First-principles data

[rev-vdW-DF2] clean (110) facet of NiAl, ordered monolayer of the carboxylic acid C12H24O2 (R-COOH → RCOO* + ½ H2, R = undecyl), surface density 3.46 molecules per nm², 2 in each cell (remark: this kind of calculation missed its lab check; such tilts were far too large): average inclination of the tails to the substrate normal = 53 deg
[HSE06 ΔSCF on r²SCAN+rVV10 geometries] pristine (001) facet of m-HfO2, C atom (bonded to 3 H and C; one of 2 alike) of intact adsorbed iPrOH, surface concentration Γ = 0.95 nm⁻² (remark: not checked against measurements; the surface is metastable, as it has a lower form; at best metastable, as a reacted form is lower; a bond of the surface opens): C 1s core-level shift (CLS) relative to C bonded to 3 H and C in gas-phase iPrOH, averaged over 2 such atoms = 0.02 eV